Simulation summary

* ilmenite-type ZnSiO3: r2SCAN+rVV10 theoretical largest gap near E_F 4.770 eV, theoretical energy separation between the highest filled and lowest empty states 4.770 eV
* Al3Ga2Mg2(100) surface (#12), film thickness 9.5 Å: HSE06 hybrid DFT work function 4.07 eV
* In3CuPd12 (#123), Sn-on-In substitution (site 1 of 2), 1/6 substitution: DFT (PBEsol) density of states within about 0.4 eV of the Fermi energy 0.772 states/eV per atom
* MgY3Ir2RhZn2 (Amm2), neutral Rh-on-Y antisite (site 1 of 2), 36-atom cell: DFT (PBEsol) density of states within about 0.4 eV of the Fermi energy 0.477 states/eV per atom
* CaNi2SiAs (I4mm), P substituting for As, 1 in 5: MS-PBEl density of states within about 0.4 eV of the Fermi energy 0.592 states/eV per atom
* Sn3S4Se2 (R3), sheet, 3 layers: HSE06+D3 theoretical lowest direct bandgap 2.022 eV
* ordered In0.6Ga0.4N (#8), S-on-N substitution (site 2 of 5), 1/15 substitution: DFT-LDA theoretical energy separation between the highest filled and lowest empty states 0.000 eV
* BaGe3 (I4/mmm), La substituting for Ba (12-fold site), 1 in 8: vdW-DF2 density of states within about 0.4 eV of the Fermi energy 0.422 states/eV per atom
* InAsO4 (#63): r2SCAN meta-GGA cell length a 5.586 angstrom, cell parameter along the b axis 8.201 angstrom, lattice constant c 6.863 angstrom
* Au7InSn2Sb2 (Fmmm), Ag substituting for Au (6-fold site), 1 in 14: r2SCAN meta-GGA energy of substitution 0.56 eV
* α-AgMgSb: DFT (PBEsol) ΔH_f -0.25 eV/atom
* Bi2Sb2Se3Te3, S-on-Se substitution (3-fold site) in a sheet, 1/6 substitution: LAK (remark: doubtful) EA 4.71 eV
* AlB2 (#191): vdW-DF2 density of states within about 0.4 eV of the Fermi energy 0.125 states/eV per atom
* Ti2VSe6 (C2/m): PBEsol+SOC magnetic moment per atom 0.11 μB per atom
* CaLiCl3 (#161), neutral Ca vacancy, calculated in a cell of 40 atoms: DFT (PBEsol) cell spin magnetic moment 2 μ_B, highest spin moment of any atom 0.225 μ_B
* AgInGeO4 (I-4), (100) surface, 10.8 Å film: DFT (PBEsol) surface energy γ 0.72 J m-2
* InSbS3 (C2/m), sheet, 1 layer: r2SCAN+D3(BJ) VBM depth below vacuum 6.02 eV
* Sc2NS (#194), neutral N vacancy, 32-atom supercell, elemental reference states: optB88-vdW (remark: doubtful: it includes the strain energy of another functional's geometry) E_form 5.05 eV
* SrV2O6 (C2/m): HSE06 hybrid DFT (remark: doubtful) conduction-band effective mass 1.78 m_e
* MoMn2Ga (P4/mmm): TM (remark: doubtful) density of states within about 0.2 eV of the Fermi energy 0.810 states/eV per atom, average Fermi velocity 2.317 10⁵ m/s, spin polarization P close to the Fermi level 41.04 %, highest spin moment of any atom 2.976 μ_B
* Cu3Au5 (#65), neutral Cu vacancy (next to 10 Au and 2 Cu), 32-site supercell, μ_Au at the Au-rich limit: DFT (PBEsol) E_form 0.46 eV
* Ga2ScLa(110) surface (#225), film thickness 10.0 Å: DFT (PBEsol) density of states within about 0.2 eV of the Fermi energy 0.851 states/eV per atom
* AgSbTe2 (#164), neutral Te on the Ag site (site 1 of 2), calculated in a cell of 36 atoms: optB88-vdW density of states within about 0.4 eV of the Fermi energy 0.484 states/eV per atom
* Hg3Cd4S6Se (#1), P-on-S substitution (site 6 of 6), 1/12 substitution: r2SCAN meta-GGA cell length a 4.164 angstrom, cell parameter along the b axis 9.475 angstrom, lattice constant c 10.29 angstrom, mean distance between the dopant and its 4 nearest neighbours 2.481 angstrom, relative change in mean atomic volume -0.202 %